Simulation summary

hexagonal LuTe (P63/mmc), (10-10) surface, 10.4 Å film | PBE (remark: doubtful: it includes the strain energy of another functional's geometry) | surface formation energy 0.56 J m-2
monoclinic GeSiN2O (P21), (100) surface, 9.6 Å film | PBE+D3(BJ) | electron affinity χ 3.95 eV